Simulation summary

## In1 Ir1 Mg1 Zr1 (F$\bar{4}$3m), -1.5% biaxial strain in the (001) plane
DFT (PBEsol) results
lowest ω$_{opt}$(Γ) (< 0 if imaginary): 132.1 cm⁻¹

## As3 Br1 Zn2 (C2/c)
DFT (r2SCAN) results
remark: without LO-TO splitting
highest phonon wavenumber at q = 0 (without LO–TO splitting): 270 cm⁻¹

## Ca1 Cu2 Ge1 Te4 (I$\bar{4}$2m), -1.6% biaxial strain in the (100) plane
HSE03 results
calculated E$_{g}$ (direct): 1.487 eV
energy difference ΔE with respect to the unstrained lattice: 1.769 meV per atom
avg. in-plane stress (+ = tension): -0.578 GPa

## Cu1 La1 Lu1 Ni1 (Amm2)
SCAN results
remark: doubtful: it includes the strain energy of another functional's geometry
enthalpy of formation: -0.3 eV/atom

## Ca1 I6 Mg1 V1 (P312), -1% biaxial strain in the (0001) plane
PBEsol+DMFT results
calculated E$_{gap}$: 2.6 eV

## Sc2GeC (R3m)
MACE-MPA-0 (machine-learned potential) results
bulk modulus B: 94 GPa

## weberite-type La3TaO7 (Cmcm), -1% uniaxial strain along [010]
DFT (r2SCAN) results
longest Ta–X distance (X = first-shell neighbor): 2.003 Å
average lateral strain: 0.192 %

## Li4 Ra1 Sb2 (R$\bar{3}$m), +1% biaxial strain in the (0001) plane, other dimensions held
PET-MAD-S 1.6 (machine-learned potential) results
lowest ω$_{opt}$(Γ) (< 0 if imaginary): 43.37 cm⁻¹